DFT results

* CsCl-type cesium bromide in #221: r²SCAN (remark: doubtful) directional harmonic mean hole mass ⟨1/m_h*⟩⁻¹ 1.237 m₀
* tetragonal AlGaSb2 in #115: PBE directional harmonic mean hole mass ⟨1/m_h*⟩⁻¹ 0.067 m₀
* trigonal MoSSeTe2W in #156, superlattice, 1/1 stacking: LDA directional harmonic mean hole mass ⟨1/m_h*⟩⁻¹ 1.094 m₀
* tetragonal AlGaN2 in #115, superlattice, 2/2 stacking: r²SCAN directional harmonic mean hole mass ⟨1/m_h*⟩⁻¹ 0.563 m₀
* Ga2ScAlAs4 in Pc, 2 + 2 superlattice: PBE (remark: doubtful) directional harmonic mean hole mass ⟨1/m_h*⟩⁻¹ 0.167 m₀
* Y4AlInN6 in Pmmm, 1 + 1 superlattice: PBE directional harmonic mean hole mass ⟨1/m_h*⟩⁻¹ 0.424 m₀
* Sn4SSeTe2 in Pm: LDA directional harmonic mean hole mass ⟨1/m_h*⟩⁻¹ 0.176 m₀
* trigonal SeTeZn2 in #156: LDA directional harmonic mean hole mass ⟨1/m_h*⟩⁻¹ 0.208 m₀
* CuAu-I AlAs2Ga: PBE directional harmonic mean hole mass ⟨1/m_h*⟩⁻¹ 0.161 m₀
* trigonal Mo2SSe3 in #156: PBE+D3(BJ) directional harmonic mean hole mass ⟨1/m_h*⟩⁻¹ 0.888 m₀
* orthorhombic BaO4Sr in #59, superlattice, 2/2 stacking: r²SCAN (remark: doubtful) directional harmonic mean hole mass ⟨1/m_h*⟩⁻¹ 3.007 m₀
* tetragonal Ba2SeTe in #123, superlattice, 3/3 stacking: PBEsol directional harmonic mean hole mass ⟨1/m_h*⟩⁻¹ 0.380 m₀